| Compound | Case | Theory | Remark | O–Ga bond length [angstrom] | O–In bond length [angstrom] | Distance from surface O to the bonded Zn atom of the adsorbate [angstrom] |
|---|---|---|---|---|---|---|
| bare non-crystalline InGaZnO4 | surface O atom (bonded to Ga and In, and to Zn of the adsorbate; 1.0 Å below the adsorbate-free surface's top heavy atom; one of 2 alike) beside reacted ZnEt2 (split into C2H5Zn (on O) and C2H5 (on In)), coverage 0.86 per nm² | r2SCAN+rVV10 | one small patch, and a learned potential made the glass; other products may be lower | 1.79 | 2.10 | 2.00 |